Task: estimate the HSE06-D3(BJ)//r2SCAN+rVV10 result for Hf(NO3)4 adsorbed on a full inhibitor layer of acetic acid (bound by AcOH + NH2* → C2H3O2* + NH3; 4.3 per nm²), less one molecule per cell, on amorphous Si$_{3}$N$_{4}$, surface groups: 4.3 NH$_{2}$/nm² + 4.3 NH/nm² (1.16 nm² cell) (remark: not checked against measurements; one patch of a glass that a learned potential made; the slab has a lower form).
Answer: molecular adsorption energy (negative if bound) -1.15 eV

Q: What does optB88-vdW//r2SCAN+rVV10 give for MoO2Cl2 adsorbed on a full inhibitor layer of ethanol (bound by EtOH → C2H5O* + ½ H2; 5.7 per nm²), less one molecule per cell, on clean (0001) facet of Ru (1.57 nm² cell) (remark: not checked against measurements; it binds more strongly between the inhibitors; the adsorbed precursor is ionized, so this holds only at about one per cell)?
A: The molecular adsorption energy (negative if bound) is -0.76 eV.

Q: What does r2SCAN+rVV10 give for MoCl5 adsorbed on a full inhibitor layer of acetylacetone (enol) (bound by Hacac + OH* → C5H7O2* + H2O; 2.0 per nm²) on non-crystalline TiO$_{2}$ with 4.1 surface OH groups per square nanometer (1.46 nm² cell) (remark: not checked against measurements; includes a rearrangement of the surface; one patch of a glass that a learned potential made)?
A: The molecular adsorption energy (negative if bound) is -0.89 eV.

Q: What does r2SCAN+rVV10 give for bis(ethylcyclopentadienyl)ruthenium adsorbed on a full inhibitor layer of aniline (bound by aniline → C6H6N* + ½ H2; 3.4 per nm²), less one molecule per cell, on bare WC(0001), ending in W (0.88 nm² cell) (remark: not checked against measurements; crowded by its periodic images)?
A: The molecular adsorption energy (negative if bound) is -1.30 eV.

Q: What does r2SCAN+rVV10 give for tetrakis(dimethylamido)molybdenum adsorbed on w-CoO(0001) with a bridging OH density of 5.7 × 10¹⁴ cm⁻² (Co native oxide model) (1.40 nm² cell) (remark: not checked against measurements; an electron probably moves on adsorption; includes a rearrangement of the surface)?
A: The molecular adsorption energy (negative if bound) is -2.00 eV.

Q: What does HSE06-D3(BJ)//r2SCAN+rVV10 give for tetrakis(dimethylamido)hafnium adsorbed on a full inhibitor layer of (dimethylamino)trimethylsilane (bound by SiMe3(NMe2) + H* → SiC3H9* + C2H7N; 2.5 per nm²) on amorphous HfO2 with 6.7 OH per nm² (1.19 nm² cell) (remark: not checked against measurements; one patch of a glass that a learned potential made)?
A: The molecular adsorption energy (negative if bound) is -1.06 eV.

Task: estimate the r2SCAN+rVV10 result for phenylphosphonic acid adsorbed on methylated amorphous SiO2 (a model of SiOCH), with 2.8 Si-CH3 and 1.4 OH per nm² (1.45 nm² cell) (remark: not checked against measurements; one patch of a glass that a learned potential made; the slab may have a lower form).
Answer: molecular adsorption energy (negative if bound) -1.43 eV

Task: estimate the r2SCAN+rVV10 result for trimethylgallium adsorbed on a full inhibitor layer of aniline (bound by aniline + OH* → C6H6N* + H2O; 4.5 per nm²) on amorphous Al2O3 with 7.2 OH per nm² (1.11 nm² cell) (remark: not checked against measurements; one patch of a glass that a learned potential made; the slab has a lower form).
Answer: molecular adsorption energy (negative if bound) -0.42 eV